Calculated properties

crystal  symmetry  theory  volume [Å³ per atom]
Mg3Sc4Ta  No. 123  PET-OMat-S (machine-learned potential)  23